Calculated properties

Q: What does HISS give for P on C's site with added H near the interface of SiO2 on 4H-SiC(11-20) (2.1 Å into the 4H-SiC from interface 1) (remark: one site in one model; one charge is only metastable; the same calculation in HSE06 missed its lab check)?
A: The 0/-1 trap level above the valence band edge of 4H-SiC is 4.49 eV and the 0/-2 trap level above the valence band edge of 4H-SiC is 3.90 eV.